Calculated properties

Compound & Symmetry & Theory & Remark & Maximum local magnetic moment [μB] & Saturation magnetization [T] & Magnetic energy difference ΔE = E$_{other}$ − E$_{FM}$ (lowest-energy other order) [meV per magnetic atom] \\
\hline
barium neodymium nickel oxide (BaNd$_2$NiO$_5$) & Immm & r2SCAN+U & 4f moments left out & 1.62 & 0.00 & -52 \\